| formula | symmetry | method | result |
|---|---|---|---|
| CaY2Sn2 | P4/mbm | DFT (r2SCAN) | mean Bader basin volume (Y) 22.3 Å³; mean Bader basin volume (Ca) 15.5 Å³; mean Bader basin volume (Sn) 41.5 Å³ |
| C10H16Cl4Se | C2/c | r²SCAN+rVV10 | mean Bader basin volume (C) 8.1 Å³; mean Bader basin volume (H) 6.1 Å³; mean Bader basin volume (Se) 18.3 Å³; mean Bader basin volume (Cl) 30.8 Å³ |